First-principles data

## Sr4GeSiB4O14 [P1]
r2SCAN results
static dielectric constant: 9

## CdGaAsSe [R3m]
HSE06 results
calculated band gap: 1.1 eV